Computed values

Formula & Symmetry & Case & Functional & Remark & Result \\
\hline
pyrochlore Y$_2$Ge$_2$O$_7$ & Fd$\bar{3}$m, no. 227 & $\mathrm{V_{O}}$ center, 48f site at (0.42, 0.12, 0.12) & r2SCAN with HSE06 band edges & further charges may be stable & unpaired electrons (charge +2) 0.00; unpaired electrons (charge 0) 0.00; unpaired electrons (charge -1) 1; unpaired electrons (charge -2) 0.00 \\
monoclinic ordered Hf$_{0.5}$Zr$_{0.5}$O$_2$ & P2$_1$, no. 4 & $\mathrm{B_{Zr}}$ center & r2SCAN with HSE06 band edges & - & unpaired electrons (charge +3) 0.00; unpaired electrons (charge +2) 1; unpaired electrons (charge +1) 0.00; unpaired electrons (charge 0) 1; unpaired electrons (charge -1) 0.00 \\